We ran HSE06 on spinel magnesium orthogermanate and found that its static k value is 8.0.

When In1 O3 Si1 [P-31m] is calculated with r2SCAN, the density ρ is 4.75 g/cm3, the decomposition energy (negative if stable) is 74 meV/atom and the cohesive energy of the solid is 5.49 eV/atom.

We ran r2SCAN+rVV10 on As4 Hg1 Mg1 Sn2 [I-4] and found that its density ρ is 5.71 g/cm3, its decomposition energy (negative if stable) is 13 meV/atom and its cohesive energy of the solid is 2.93 eV/atom.

When wurtzite magnesium telluride is calculated with r2SCAN+rVV10, quasi-harmonic to first order, the mean αL (r²SCAN, 300–1000 K) is 5.8 10⁻⁶/K, the r2SCAN thermal pressure coefficient at 300 K is 0.59 MPa/K, the thermodynamic Gruneisen parameter γth at T = 300 K from the r2SCAN meta-GGA is 0.50 and the αV/3 at 300 K (r2SCAN) is 5.1 10⁻⁶/K.

We ran HSE06 on Bi2FeO6 [P-1] and found that its theoretical direct gap Eg^dir is 2.09 eV.

We ran r2SCAN on ZnAlSbTe [R3m] and found that its lattice contribution to the thermal conductivity at 300 K, maximized over direction (Boltzmann equation, r2SCAN functional) is 16.05 W/m-K.

We ran strained cells' stresses (r2SCAN+rVV10) on Ge4 S3 Se1 [P-1] and found that its P-wave modulus M as provided to AMSET is 60 GPa.

In experiments on CoSi (P213), the work function is 4.87 eV (polycrystal). When a (210)-oriented B20 cobalt monosilicide surface [P213] (no spin) is calculated with r2SCAN, the electron work function is 4.89 eV.

We ran r2SCAN+U on Cu3 Fe2 Mg1 O8 [C2/m] and found that its modulus of rigidity (G) is 24 GPa and its modulus of elasticity is 64 GPa.

We ran DD-r2SCANH with spin-orbit coupling on Ca2 Cd1 Hg1 Se4 [I-42m] and found that its offset of the lowest direct gap above the band gap computed with DD-r²SCANH is 0.07 eV.

We ran Boltzmann equation in PET-MAD, on a structure that the potential relaxed and DFT didn't on Cd1 In1 Sb1 Te1 [R3m] (temperature: 300) and found that its relative weight of the Wigner coherence term in κ_lat at 300 K (BTE with an ML interatomic potential) is 1.04 %, its proportion of heat-carrying phonon scattering due to 4-phonon interactions at 300 K (Peierls-Boltzmann equation, machine-learning force field) is 20.9 %, its κ-weighted median phonon MFP (MLIP, BTE, 300 K) is 138.3 nm, its lattice thermal conductivity κa at 300 K (Boltzmann transport, ML potential) is 6.05 W/m-K, its κL along b at 300 K (BTE, MLIP) is 6.05 W/m-K and its MLIP-based BTE lattice thermal conductivity along c at 300 K is 5.67 W/m-K.

We ran HSE06 on double perovskite LiLa2NbO6 and found that its magnetic moment per atom is 0.00 μB/atom.

When zirconium(IV) selenide [P-3m1] is calculated with r2SCAN's bands fitted to HSE06's (with spin-orbit coupling), the HSE06+SOC band gap of the bands used is 0.42 eV.

We ran r2SCAN on Co1 Fe5 Ge6 [P2/m] and found that its magnetic moment per atom is 0.00 μB/atom.

When Ho2Rh12As7 [P-3] is calculated with r2SCAN, the atomic volume is 15.7 Å3/atom.

When Gd2 H4 S1 [R-3m] is calculated with HSE06, the theoretical direct gap Eg^dir is 2.20 eV.